Crystal  Symmetry  Method  Remark  Elastic Debye temperature [K]
tetragonal MoNi2Ru  P4/mmm  PBEsol  -  475.1
rhombohedral SrLaNS  R3m  PBEsol  -  336.8
tetragonal Mg2ZrCu  P4/mmm  PBEsol  -  340.2
tetragonal NaK2AgO2  I4/mmm  PBEsol  -  286.9
orthorhombic Hf2WN3  Immm  PBEsol  -  365.2
tetragonal WPt2Cu  P4/mmm  HISS+SOC  -  352.5
CaHgIn2F10  P-1  PBEsol  -  224.1
orthorhombic Zn7S6Te  Imm2  PET-OMAD-S (machine-learned potential)  -  319.4
Ba4Se2BrCl3  Cm  PBEsol  -  183.5
MoPt2Ag  P4/mmm  HSE12s  -  318.0
tetragonal Ba4Mg4Cu3Ag  I4mm  PET-MAD-S 1.6 (machine-learned potential)  -  183.7
InGaAlP3  C2221  PET-OMAD-S+D3(BJ) (machine-learned potential)  -  365.9
hexagonal Cu3Ag  P-6m2  PBEsol  -  316.8
tetragonal KHI2  I4/mcm  vdW-DF3-opt1  -  140.5
Al2PAs  C2/m  PET-OMAD-S (machine-learned potential)  -  393.8
BIBO (BiB3O6)  -  PBEsol  -  338.1
tetragonal ScPd2Zn  P4/mmm  PBEsol  -  274.5
orthorhombic Nb2ZnGa5  Cmmm  r2SCAN  -  468.6
tetragonal Cu2GaBTe4  I-4  PBEsol  -  266.0
monoclinic YAlSi2O7  C2  PBEsol  -  645.5
WIr  P4/mmm  PBEsol  -  424.4
trigonal CaNa2S2  P-3m1  rev-vdW-DF2  -  385.6
PdAuZn  I4mm  HSE12s  doubtful: it relaxed to a cell whose proportions differ from the given one's by over 8%  207.2
Sc2HfCu  P4/mmm  PBEsol  -  306.8